Ca2FeIr4Si3 [P-4m2] by DFT (r2SCAN) → distance between the nearest iridium and silicon atoms 2.40 Å, distance between the nearest iron and iridium atoms 2.43 Å, distance between the nearest calcium and iridium atoms 3.14 Å
tetragonal Y4CuSe3 [I4/mmm] by DFT (r2SCAN) → distance between the nearest yttrium and copper atoms 2.81 Å, distance between the nearest yttrium and selenium atoms 2.87 Å